compound	space group	system	theory	remark	work function [eV]
Zr2Sn	I4/mmm	(110) surface, 13.1 Å film	PBEsol	-	4.14
(100) HfTi3P2 surface	I4mm	5.4 Å thick	HSE06	-	3.67
BSi2As	I-42d	(110) surface, 9.0 Å film	PBEsol	-	4.59
(110) MnCoPt2Ni2 surface	P2/m	13.7 Å thick	LDA	-	4.90
(001) CoNi2 surface	Immm	7.3 Å thick	r2SCAN	-	4.40
TaRu5Si4	-	thin film exposing the (101) face, roughly 9 angstroms thick, using the ordered phase's crystallographic axes, outermost ruthenium atoms replaced by molybdenum	r2SCAN	-	4.59
Hf3RhS6	R-3	(11-20) surface, 6.1 Å film	HSE03	-	4.72
(100) PtAu surface	Cmmm	6.9 Å thick	HSE06	-	4.77
(100) BaGa3Al surface	I4mm	9.1 Å thick	rev-vdW-DF2	-	3.63
(101) Hf4SiP surface	P4/mcc	6.0 Å thick	HSE06	-	3.33
(101) YMn2Ga4 surface	I4/mmm	12.1 Å thick	r2SCAN	-	4.55
NbSiC2	Pmn21	(100) surface, 7.9 Å film	HSE06	-	4.16
(100) Mg2Au2Ag3 surface	C2/m	13.2 Å thick	r2SCAN	-	3.65
(110) Co3Pt4Cu surface	P4/mmm	9.5 Å thick	optB88-vdW	-	5.17
(0001) Mn3Co surface	P63/mmc	7.8 Å thick	PBEsol	-	5.13
Ta3WMn2	-	thin film exposing the (101) face, ~12 Å thick ({310} of the parent cubic lattice), outermost Mn replaced by Co	HSE06	doubtful: a missing or small moment may come from starting with too little spin, or none	4.16
(101) tantalum diarsenide surface	I4/mmm	9.5 Å thick	r2SCAN	-	4.92
(001) InSn surface	Pmmn	13.4 Å thick	r2SCAN	doubtful	4.18
(100) WPt3 surface	Pmmn	9.1 Å thick	HSE06	-	5.44
(100) LuFe2Si2 surface	I4/mmm	3.9 Å thick	r2SCAN	doubtful	4.44
(100) Pd3Te2 surface	Cmcm	7.8 Å thick	LDA	-	4.95
(110) Ti2Mo6Al surface	C2/m	8.3 Å thick	v2-sregTM	-	4.13
K2PdS2	-	(100) film, about 9 Å thick, with Rb for the outermost K	optPBE-vdW	-	2.69
BaNiO2	-	(100) film, about 14 Å thick, with Se for the outermost O	optPBE-vdW	-	3.94
(100) CaAuInGa surface	C2/m	15.6 Å thick	HISS	-	3.26
(10-10) CoNi2Ga6 surface	P-3m1	13.8 Å thick	r2SCAN	-	4.45
Ca2PtAu	Amm2	(010) surface, 3.9 Å film	r²SCAN+D3(BJ)-ATM	-	2.66
(100) CaPdAuGa2 surface	P4/nmm	6.3 Å thick	r2SCAN	-	3.75
Ti4Co3	P63/m	(0001) surface, 8.4 Å film	r2SCAN	-	4.01
(110) Ti4Ag3 surface	I4/mmm	4.1 Å thick	r2SCAN	-	3.81
(100) HfPtZn surface	Cmcm	6.5 Å thick	SG4	-	4.41
Ag6Cu	R-3	(11-20) surface, 3.7 Å film	r2SCAN	-	4.35